DFT results

Zn<sub>2</sub>GeSiN<sub>4</sub> [I-42m] (-3% axial strain in the [001] direction) was studied in r²SCAN, where its a equals 4.356 angstrom, its c-axis lattice parameter equals 8.963 angstrom, its density equals 5.615 g/cm³, its average nearest-neighbor distance equals 1.834 angstrom, its shortest Si nearest-neighbour distance equals 1.759 angstrom and its longest Si–X distance (X = first-shell neighbor) equals 1.759 angstrom.

Within OFR2, BaZn<sub>2</sub>AgGa [I4mm] is found to have an enthalpy of formation of -0.27 eV atom⁻¹.

Within PET-OMAD-S (machine-learned potential), Ba2Sc2AsP [Imma] is found to have an enthalpy of formation of -0.94 eV atom⁻¹.

SrVO<sub>2</sub> [R-3m] was studied in HSE (remark: not the ground state), where its min. optical phonon freq. at Γ (imag. as negative) equals 157.7 cm-1.

Within GGA-PBEsol, Sn<sub>2</sub>SeS<sub>3</sub> [R-3m] ((0001) in-plane biaxial strain of +2.4%, no out-of-plane cell relaxation) is found to have an energy difference ΔE with respect to the unstrained lattice of 7.841 meV atom⁻¹ and a direction-averaged in-plane stress σ<sub>ip</sub> (positive for tension) of 2.078 GPa.

Within r²SCAN, LiTCB [P-43m] is found to have a min. optical phonon freq. at Γ (imag. as negative) of 68.60 cm-1, an ε<sub>∞</sub> (isotropic average) of 2.139, a n<sub>avg</sub> (long-wavelength limit, mean over directions) of 1.462 and a birefringence n<sub>∥</sub> − n<sub>⊥</sub> relative to the optic axis of 0.000.

Within r²SCAN, CsVS<sub>3</sub> [C222<sub>1</sub>] is found to have a density of 3.517 g/cm³, an average nearest-neighbor distance of 2.474 angstrom, an a of 7.396 angstrom, a length of lattice vector b of 12.80 angstrom, a c-axis lattice parameter of 5.584 angstrom and an average first-shell bond length around the S site of 2.234 angstrom.

Within optB88-vdW, rutile iridium dioxide (uniaxial strain ∥ [001]: +3%, transverse dimensions constant) is found to have a density of electronic states g(E) within roughly 0.2 eV on either side of the Fermi level of 0.540 states/eV per atom, an energy difference ΔE with respect to the unstrained lattice of 17.59 meV atom⁻¹ and a uniaxial stress (tension positive) of 17.25 GPa.

Fr<sub>2</sub>CuAgTiS<sub>4</sub> [C222] was studied in PET-MAD-S 1.6+D3(BJ) (machine-learned potential), where its enthalpy of formation equals -1.23 eV atom⁻¹.

CoCu7 [Fm-3m] was studied in HSE12 (remark: not the ground state), where its net magnetization equals 0.26 μB per atom.

YScCTe [P-3m1] (on the lattice of YScCSe) was studied in AM05, where its density of electronic states g(E) within roughly 0.2 eV on either side of the Fermi level equals 0.205 states/eV per atom.

Within PET-OMat-S (machine-learned potential), CaYRh<sub>2</sub> [P4/mmm] is found to have an elastic stiffness c44 of 29.50 GPa, a ν<sub>VRH</sub> of 0.303, a polycrystalline longitudinal sound velocity of 4.299 km/s, a transverse elastic wave velocity in the polycrystal of 2.285 km/s and a θ<sub>D</sub> from the mean sound velocity of 278.8 K.